Task: estimate the r2SCAN+rVV10 result for the calcium lanthanum bismuth telluride CaLaBiTe in R3m.
Answer: EFG V$_{zz}$ (Ca) 0.134 ×10²¹ V/m², EFG asymmetry parameter η at the Ca site 0.00, magnitude of C$_{Q}$(Ca) 0.132 MHz, highest pure quadrupole resonance frequency of calcium 0.028 MHz, EFG V$_{zz}$ (La) 0.96 ×10²¹ V/m² and EFG asymmetry parameter η at the La site 0.00

Q: What does HSE06 give for intermetallic TiRhCuSn in F-43m?
A: The calculated minimum direct band gap is 1.51 eV, the calculated fundamental gap including spin–orbit effects is 0.29 eV and the calculated smallest direct gap including spin–orbit coupling (SOC) is 1.46 eV.